First-principles data

MACE-MPA-0 (machine-learned potential) predicts that CoZn [Pm-3m] (remark: without LO-TO splitting) has a maximum zone-center phonon frequency (no LO-TO splitting) of 233 cm^-1.

r2SCAN predicts that AgCd₂AlS₄ [I-42m, #121] (remark: without LO-TO splitting) has a maximum zone-center phonon frequency (no LO-TO splitting) of 428 cm^-1.